DFT results

Formula, Case, Theory, Remark, Result
Cu(111) with one Cu atom 2.1 Å below the surface replaced by O, O moves off-site on relaxation, rev-vdW-DF2, this method missed its lab check on pure metals, "substitution energy of O for Cu (O referenced to gas-phase H₂O minus H₂, Cu to solid Cu) 2.47 eV; E_seg (vs. equivalent site 4.1 Å deep, negative when this site is preferred) -0.07 eV"
antimony incorporated at one lattice site of the silicon plane that terminates the (112) surface of tetragonal WSi₂, -, RPBE on rescaled rev-vdW-DF2 geometries, the same calculation in rev-vdW-DF2 missed its lab check on pure metals, "substitution energy of Sb for Si (Sb referenced to gas-phase SbH₃ minus 3/2 H₂, Si to solid Si) -1.74 eV; E_seg (vs. equivalent site 4.4 Å deep, negative when this site is preferred) -2.83 eV"
O in place of one Co atom 0.9 Å below the Co/Si-terminated CoSi(100) surface, O relaxes off the site, RPBE on rescaled rev-vdW-DF2 geometries, the same calculation in rev-vdW-DF2 missed its lab check on pure metals; the clean slab may be magnetic, "substitutional formation energy (O from H₂O(g) − H₂(g), Co to ferromagnetic solid Co) 0.90 eV"
one indium atom incorporated on the aluminum sublattice of Al₃Sc at 2.5 Å below the Al/Sc-terminated (111) face, -, BEEF-vdW on rescaled rev-vdW-DF2 geometries, the same calculation in rev-vdW-DF2 missed its lab check on pure metals, "substitution energy of In for Al (In referenced to gas-phase InH₃ minus 3/2 H₂, Al to solid Al) -1.48 eV; E_seg (vs. equivalent site 4.9 Å deep, negative when this site is preferred) -0.05 eV"
B in place of one Al atom 2.8 Å below the Al-terminated RuAl(100) surface, -, r²SCAN+rVV10 on rescaled rev-vdW-DF2 geometries, the same calculation in rev-vdW-DF2 missed its lab check on pure metals, "substitution energy of B for Al (B referenced to gas-phase BH₃ minus 3/2 H₂, Al to solid Al) 1.50 eV; E_seg (vs. equivalent site 5.8 Å deep, negative when this site is preferred) 0.23 eV"
Si/Ti-terminated C54-TiSi₂(131) with one Si atom 4.6 Å below the surface replaced by Al, a < b < c setting, r²SCAN+rVV10 on rescaled rev-vdW-DF2 geometries, the same calculation in rev-vdW-DF2 missed its lab check on pure metals, substitution energy of Al for Si relative to bulk Al and bulk Si 0.39 eV
Mg in place of one Ir atom 1.8 Å below the Ir(100) surface, -, BEEF-vdW on rescaled rev-vdW-DF2 geometries, "the same calculation in rev-vdW-DF2 missed its lab check on pure metals; the real surface reconstructs, unlike this one", "substitution energy of Mg for Ir relative to bulk Mg and bulk Ir -0.67 eV; E_seg (vs. equivalent site 3.8 Å deep, negative when this site is preferred) -0.12 eV"
substitutional Cl at the Pt site 4.0 Å below the Si-terminated PtSi(011) surface, "chlorine atom shifts off its nominal site on relaxing, crystal axes b < a < c", BEEF-vdW on rescaled rev-vdW-DF2 geometries, "the same calculation in rev-vdW-DF2 missed its lab check on pure metals; metastable, as a structure with a displaced host atom lies lower", "reaction energy for substituting Cl for Pt, consuming HCl(g) and yielding ½ H₂(g) and Pt(s) 4.59 eV"
substitutional Ge at the Si site 1.6 Å below the Ni/Si-terminated NiSi(010) surface, b < a < c setting, rev-vdW-DF2, this method missed its lab check on pure metals, "substitution energy of Ge for Si relative to bulk Ge and bulk Si 0.55 eV; E_seg (vs. equivalent site 5.0 Å deep, negative when this site is preferred) 0.07 eV"
Sc in place of one Mo atom 5.0 Å below the Si-terminated tetragonal MoSi2(112) surface, -, rev-vdW-DF2, this method missed its lab check on pure metals, substitution energy of Sc for Mo relative to bulk Sc and bulk Mo 1.27 eV
Al on Ru's site in amorphous Ru37Ta37N26, mean over sites, RPBE on r²SCAN geometries, not checked against measurements; a learned potential made the glass; only 2 sites gave a value, substitutional defect formation energy (bulk Al and bulk Ru reservoirs) -0.49 eV
W on Ta's site in amorphous TaC, mean over sites, PBEsol on r²SCAN geometries, not checked against measurements; a learned potential made the glass, substitutional defect formation energy (bulk W and bulk Ta reservoirs) 1.06 eV
scandium incorporated at one Si lattice site 6.1 Å beneath the CoSi₂(111) surface (Si-terminated), -, BEEF-vdW on rescaled rev-vdW-DF2 geometries, the same calculation in rev-vdW-DF2 missed its lab check on pure metals; the thin clean slab is slightly more stable with its upper planes slid, substitution energy of Sc for Si relative to bulk Sc and bulk Si 0.35 eV
nitrogen incorporated at one Si lattice site 1.5 Å beneath the IrSi(011) surface (Si-terminated), "nitrogen atom shifts off its nominal site on relaxing, crystal axes b < a < c", BEEF-vdW on rescaled rev-vdW-DF2 geometries, the same calculation in rev-vdW-DF2 missed its lab check on pure metals, "substitution energy of N for Si (N referenced to gas-phase NH₃ minus 3/2 H₂, Si to solid Si) 4.36 eV; E_seg (vs. equivalent site 4.5 Å deep, negative when this site is preferred) -0.84 eV"
Ti(0001) with one Ti atom 2.2 Å below the surface replaced by Mo, -, RPBE on rescaled rev-vdW-DF2 geometries, "the same calculation in rev-vdW-DF2 missed its lab check on pure metals; magnetic, but relaxed without spin", substitution energy of Mo for Ti relative to bulk Mo and bulk Ti 0.42 eV
stepped Ru(101̄5) with one Ru atom at a depth of 2.3 Å replaced by As, -, RPBE on rescaled rev-vdW-DF2 geometries, the same calculation in rev-vdW-DF2 missed its lab check on pure metals, "substitution energy of As for Ru (As referenced to gas-phase AsH₃ minus 3/2 H₂, Ru to solid Ru) 0.11 eV; E_seg (vs. equivalent site 3.9 Å deep, negative when this site is preferred) -0.34 eV"
C in place of one Si atom 0.4 Å below the Si-terminated ZrSi2(021) surface, "axes c < a < b, C relaxes off the site", BEEF-vdW on rescaled rev-vdW-DF2 geometries, "the same calculation in rev-vdW-DF2 missed its lab check on pure metals; metastable, as the impurity lies lower away from the site", "E_sub (C from CH₄(g) − 2 H₂(g), Si to Si(s)) 3.24 eV; E_seg (vs. equivalent site 5.3 Å deep, negative when this site is preferred) -1.13 eV"
W(110) with one W atom 4.4 Å below the surface replaced by H, "H sits at the side of the vacancy, whose formation is included", rev-vdW-DF2, this method missed its lab check on pure metals, "substitution energy (H taken from gaseous ½ H2, W returned to solid W) 3.01 eV"
Ru on W's site in amorphous W2C, mean over sites, DFT (r2SCAN), not checked against measurements; a learned potential made the glass, substitutional defect formation energy (bulk Ru and bulk W reservoirs) 0.08 eV
In substituting for one Al atom in the first layer of the Al(111) surface, -, r²SCAN+rVV10 on rescaled rev-vdW-DF2 geometries, the same calculation in rev-vdW-DF2 missed its lab check on pure metals, "substitution energy of In for Al (In referenced to gas-phase InH₃ minus 3/2 H₂, Al to solid Al) -2.05 eV; E_seg (vs. equivalent site 4.7 Å deep, negative when this site is preferred) -0.82 eV"
substitutional O at the Ni site 3.8 Å below the Si-terminated NiSi₂(111) surface, O moves off-site on relaxation, RPBE on rescaled rev-vdW-DF2 geometries, the same calculation in rev-vdW-DF2 missed its lab check on pure metals, "substitutional formation energy (O from H₂O(g) − H₂(g), Ni to ferromagnetic solid Ni) 2.60 eV"
Ag in place of one Al atom in the top plane of the Al-terminated Al3Ta(110) surface, -, RPBE on rescaled rev-vdW-DF2 geometries, the same calculation in rev-vdW-DF2 missed its lab check on pure metals, "substitution energy of Ag for Al relative to bulk Ag and bulk Al 0.40 eV; E_seg (vs. equivalent site 5.3 Å deep, negative when this site is preferred) -0.60 eV"
Cu substituting for one Ti atom at a depth of 4.2 Å in Al-terminated γ-TiAl(110), (hkl) based on the 4-atom cell, BEEF-vdW on rescaled rev-vdW-DF2 geometries, the same calculation in rev-vdW-DF2 missed its lab check on pure metals, substitution energy of Cu for Ti relative to bulk Cu and bulk Ti 0.54 eV
θ-CuAl₂(001) slab with one Ag atom substituted at the Cu site 3.5 Å below its Al-terminated surface, -, BEEF-vdW on rescaled rev-vdW-DF2 geometries, the same calculation in rev-vdW-DF2 missed its lab check on pure metals, substitution energy of Ag for Cu relative to bulk Ag and bulk Cu 0.94 eV
W in place of one Si atom 2.1 Å below the Sc-terminated ScSi(010) surface, "axes c < a < b, W relaxes off the site", r²SCAN+rVV10 on rescaled rev-vdW-DF2 geometries, the same calculation in rev-vdW-DF2 missed its lab check on pure metals; a host atom moved far off its site, substitution energy of W for Si relative to bulk W and bulk Si 3.45 eV
Mo(111) with one Mo atom 5.2 Å below the surface replaced by Br, -, RPBE on rescaled rev-vdW-DF2 geometries, the same calculation in rev-vdW-DF2 missed its lab check on pure metals, "reaction energy for substituting Br for Mo, consuming HBr(g) and yielding ½ H₂(g) and Mo(s) 4.50 eV"
substitutional O at the Co site 0.2 Å below the Al/Co-terminated CoAl(110) surface, O moves off-site on relaxation, BEEF-vdW on rescaled rev-vdW-DF2 geometries, "the same calculation in rev-vdW-DF2 missed its lab check on pure metals; metastable, as the impurity lies lower away from the site", "substitutional formation energy (O from H₂O(g) − H₂(g), Co to ferromagnetic solid Co) -0.07 eV; E_seg (vs. equivalent site 4.1 Å deep, negative when this site is preferred) -2.04 eV"
substitutional Ga at the Mo site 1.5 Å below the Si-terminated Mo₃Si(110) surface, Ga moves off-site on relaxation, RPBE on rescaled rev-vdW-DF2 geometries, the same calculation in rev-vdW-DF2 missed its lab check on pure metals, "substitution energy of Ga for Mo (Ga referenced to gas-phase GaH₃ minus 3/2 H₂, Mo to solid Mo) -0.49 eV; E_seg (vs. equivalent site 4.1 Å deep, negative when this site is preferred) -0.81 eV"
one gallium atom incorporated on the aluminum sublattice of NiAl at 4.2 Å below the Al/Ni-terminated (110) face, -, rev-vdW-DF2, this method missed its lab check on pure metals, "substitution energy of Ga for Al (Ga referenced to gas-phase GaH₃ minus 3/2 H₂, Al to solid Al) -0.92 eV"
one nickel atom incorporated on the aluminum sublattice of RhAl at 2.2 Å below the Al/Rh-terminated (110) face, -, BEEF-vdW on rescaled rev-vdW-DF2 geometries, the same calculation in rev-vdW-DF2 missed its lab check on pure metals, "substitutional formation energy referenced to ferromagnetic solid Ni and to solid Al 2.18 eV; E_seg (vs. equivalent site 4.3 Å deep, negative when this site is preferred) 0.10 eV"
arsenic incorporated at one Al lattice site 1.1 Å beneath the Al₃Ti(110) surface (Al-terminated), -, BEEF-vdW on rescaled rev-vdW-DF2 geometries, the same calculation in rev-vdW-DF2 missed its lab check on pure metals, "substitution energy of As for Al (As referenced to gas-phase AsH₃ minus 3/2 H₂, Al to solid Al) -1.09 eV; E_seg (vs. equivalent site 4.0 Å deep, negative when this site is preferred) -0.15 eV"
substitutional Mo at the Ir site 4.4 Å below the Al/Ir-terminated IrAl(110) surface, -, RPBE on rescaled rev-vdW-DF2 geometries, the same calculation in rev-vdW-DF2 missed its lab check on pure metals, substitution energy of Mo for Ir relative to bulk Mo and bulk Ir 2.13 eV